First-principles data

[PBEsol on HSE06 geometries] m-hafnium(IV) oxide, Cu interstitial paired with a substitutional Sn impurity at the Hf site, charge +2, spin 1/2, about C1 symmetry, nucleus: Cu with 4 O at 1.90 to 1.93 Å, 1 Sn at 2.53 Å and 1 Hf at 2.56 Å, part of the defect and with the most spin (remark: not checked against measurements): e²Qq/h for ⁶³Cu = 8.84 MHz
[HSE06-D3(BJ)//r2SCAN+rVV10] otherwise H-covered Si(001)-2×1, reaction Si4H10(g) → Si2H5* + Si2H5* (dissociative adsorption) at the two atoms of one dimer (bare Si and bare Si), 2.36 nm² cell (remark: r2SCAN+rVV10 missed its lab check on barriers; a lower path may exist): barrier height referenced to the adsorbed state = 0.65 eV, transition-state energy relative to the separated reactants = -0.45 eV, ΔE‡_rev = 2.70 eV, overall energy barrier (largest rise from any state to a later one) = 0.65 eV
[r2SCAN] near-interface trivalent carbon defect (C in place of a top-layer Si, bound to three C) in model 4 of the polar-face SiO2/4H-SiC stack, 0.9 Å into the 4H-SiC from interface 1, the Si face, (0001), of 4H-SiC against SiO2, total charge 0, reaction: C-H + NH3 → C-NH2 + H2 (remark: one path at one site in one model; the bonds that change differ from those named; only H's modes are counted; not checked against measurements): ZPE correction to the forward barrier (H) = -0.311 eV, zero-point vibrational energy (ZPVE) correction to the forward barrier height, deuterium case = -0.220 eV, zero-point energy correction to the reverse barrier for hydrogen = -0.019 eV, ZPVE correction to the reverse reaction barrier with D = -0.013 eV, ΔE_ZPE (reaction, H) = -0.292 eV, reaction ZPE change, products minus reactants, with D = -0.206 eV
[optB88-vdW on rev-vdW-DF2 geometries] pristine (110) facet of Ta, ordered monolayer of the carboxylic acid C7H6O2 (R-COOH → RCOO* + ½ H2, R = phenyl), 3.72 molecules/nm², 2 per cell (remark: this kind of calculation missed its lab check; such changes were mostly too negative; noisy by about 0.05 eV; a carboxylate has bent over, and binds through its carbon too): work function difference (coated minus uncoated) = -1.23 eV
[r2SCAN ΔSCF] carbon (Fd-3m, #227), Mg at a substitutional site paired with Al at a substitutional site, charge -1, atom: Al with 6 C at 1.87 to 2.27 Å and 1 Mg at 2.19 Å, part of the defect (remark: such values missed their lab check, which had only other elements; one k-point can split like atoms by about 0.3 eV): Al 2p XPS chemical shift vs. Al on the C site (q = -1) = 0.99 eV, initial-state Al 2p binding-energy shift with respect to the Al_C defect with charge -1 = 1.11 eV, final-state relaxation contribution to the Al 2p BE shift (reference: Al on the C sublattice at charge -1) = -0.12 eV
[BEEF-vdW on rev-vdW-DF2 geometries] bare tetragonal SrTiO3(001), SrO-ended, ordered monolayer of the amine C10H6F17N (R-NH2 → RNH2*, R = 1H,1H,2H,2H-perfluorodecyl), 3.3 molecules/nm², 1 per cell (remark: this kind of calculation missed its lab check; such changes were mostly too negative): vacuum level shift ΔE_vac on coating, excluding band bending = -0.36 eV
[LAK with a full core hole on r2SCAN geometries] amorphous In-Ga-Zn-O (In:Ga:Zn = 3:2:1), O atom (neighbours Ga at 1.88 Å (which has 4 O), Ga at 1.93 Å (4 O), In at 2.13 Å (6 O); 1.45 Å from the defect) at an O vacancy (charge +2; the missing O was bonded to 1 In and 2 Ga; nearest metals Ga at 1.7 Å, In at 2.3 Å, Ga at 2.9 Å, Ga at 3.0 Å and In at 3.5 Å) (remark: such values missed their lab check; a learned potential made the glass): O K-edge XAS onset shift vs. the same atom in the defect-free structure = -0.12 eV, O K-edge XAS centroid shift vs. the same atom in the defect-free structure = -0.35 eV
[r2SCAN-D4/SMD//B3LYP-D4 with no outer waters] aqueous conversion of [Te(C6H4O2)(OH)2] (seesaw, singlet, ligand bound by 2 phenolic O) to [Te(C6H4O2)(OH)2(H2O)] (square pyramidal, singlet, ligand bound by 2 phenolic O), balanced by liquid water; ligand, in any protonation state: catecholate (remark: not checked against measurements): standard Gibbs free energy change at 25 °C = 6.2 kJ mol⁻¹
[rev-vdW-DF2] Co_2 on the α-cristobalite SiO2(101) surface, surface Cl concentration 4.9 nm⁻², best structure from the search, no reaction with the substrate (remark: the same calculation in r2SCAN+rVV10 missed its lab check; an atom lies within the surface; includes the cost of raising sunken adatoms to the surface; rests on an intact structure that is metastable against reacting with the surface): binding energy per atom relative to isolated adatoms (positive = bound) = 0.56 eV, ΔE for detaching one adatom to infinite separation on the surface = 1.11 eV
[rev-vdW-DF2//r2SCAN+rVV10] (111)-oriented CdF2 surface, reaction Cd* + F* + CH3OH(g) → Cd(OCH3)* + HF(g) at a top Cd atom (originally bonded to 7 F), surface area of 1.50 nm² per cell (remark: not checked against measurements; a state may be metastable): reaction energy for uptake of the ligand = 0.20 eV
[rev-vdW-DF2//r2SCAN+rVV10] La2O3 in its bulk form (P-3m1), etch reaction 1/2 La2O3(s) + 3 HCl(g) + CO(g) → LaCl3(CO)(g) + 1.5 H2O(g) (remark: only r2SCAN+rVV10 has a lab check's verdict): total reaction energy per atom removed = 0.03 eV
[HSE06] 3C-gallium monophosphide, Ga vacancy paired with a substitutional S impurity at the P site, charge 0, spin 1, about C3v symmetry, nucleus: Ga with 4 P at 2.36 Å, 4.59 Å from the atom with the most spin, mean of 6 alike (remark: the isotropic part lacks core polarization): Fermi contact term for ⁶⁹Ga = -4.42 MHz, ⁶⁹Ga anisotropic hyperfine parameter b (A∥ = a + 2b) = -0.12 MHz